Computed values

Formula & Method & Electron barrier from the first layer into the second [eV] & Hole barrier from the first layer into the second [eV] & Calculated first layer's gap [eV] & Calculated second layer's gap [eV] \\
\hline
AlAs0.8125P0.1875/AlAs0.5625P0.4375 on GaAs(001) & HSE06 with spin–orbit coupling & -0.126 & 0.081 & 1.959 & 1.914 \\